DFT results

formula, symmetry, method, remark, mixing enthalpy with respect to Fm-3m AgSbF6 and Fm-3m AgSbH6 [meV per atom]
AgF5HSb, I4mm, DFT-PBEsol, doubtful: the cell and its end members may not have kept one structure, -31.89